Calculated properties

formula; symmetry; theory; remark; computed electronic band gap [eV]
ZnHf2N; P63/mmc; DFT-r2SCAN; -; 0.0
Zn2HgTe3; Cc; r²SCAN+rVV10; -; 0.9
TiCu4Te4; I-42m; DFT-HSE06; -; 1.6
4H-Ge; P63/mmc; DFT-r2SCAN; -; 0.2
Ta3Ba4LiO12; Im-3m; DFT-HSE06; -; 4.5
KHoC2O6; C2/c; DFT-HSE06; 4f levels left out; 6.3
Hf7Ru(P2O7)8; P1; PBE0; -; 3.0
spinel Ga2ZnO4; -; G0W0 with spin-orbit coupling; -; 5.1
AlGaBaO4; C2; DFT-HSE06; -; 5.3
Al2Ca3O6; R-3; DFT-HSE06; -; 4.9
ScSeS; C2/m; DFT-HSE06; -; 1.8
GaNb(PO4)2(SO4); Cc; DFT-r2SCAN; -; 3.3
brannerite-type MgV2O6; C2/m; DFT-r2SCAN; -; 3.0
ErGaF6; Fm-3m; DFT-HSE06; 4f levels left out; 9.0
Bi2Ba3O; Pbam; r²SCAN+rVV10; -; 0.4
GaLaSe2; Pm; DFT-HSE06; -; 0.9